r²SCAN gives Ti₂Nb₂SiB₆ (P6̄m2, No. 187) a shear modulus of 168 GPa and a Young's modulus of 412 GPa.
r2SCAN+rVV10 predicts that MgIn2SnAs4 (I-42m) has a shear modulus of 26 GPa and a Young's modulus of 69 GPa.
r2SCAN+rVV10 predicts that Ag2CdSnSe2S2 (P2/m) has a formation energy of -0.38 eV/atom.
r2SCAN+rVV10 predicts that LaAlTeO6 (P-31c) has a magnetic moment of 0.00 μB/atom.
QSGW with the vertex gives SiC (Pbca) a band gap by QSGW with the vertex of 4.11 eV and a least direct gap by QSGW with the vertex of 4.49 eV. When SiC (3C) is measured, the band gap is 2.3 eV (indirect; same value listed for 0 K and room temperature). When SiC (3C, F-43m) is measured, the smallest direct gap is 6.0 eV (298 K).
r²SCAN predicts that CsLa7Ge3Te5 (P21/m) has a density of 5.73 g/cm³, an energy above competing phases of 11 meV/atom and a cohesive energy of 4.75 eV/atom.
RPBE predicts that the (001) surface of AgCoSbTe3 (P21) (slab: large) has an adsorption energy of H by RPBE of 0.19 eV, an adsorption energy of Cl by RPBE of -0.13 eV and an adsorption energy of H less that of Cl by RPBE of 0.32 eV.
r²SCAN predicts that the (3-1-21) surface of MgTi6Ru7 (R-3) has a surface energy of 2.85 J/m2.